Calculated properties

Crystal & Space group & Method & Remark & Energy relative to the I-42d structure [meV/atom] \\
\hline
tetragonal CuAlSe$_2$ & P4$_2$/m, tetragonal & r²SCAN+D3(BJ)-ATM & - & 142.7 \\
tetragonal GeS$_2$ & P4$_2$/nmc, tetragonal & MACE-MPA-0 (machine-learned potential) & doubtful: it includes the strain energy of another functional's geometry & 71.30 \\
trigonal CuInS$_2$ & P3m1, trigonal & vdW-DF2 & - & 67.58 \\
trigonal AgAlSe$_2$ & P3m1, trigonal & WC & doubtful: it includes the strain energy of another functional's geometry & 46.31 \\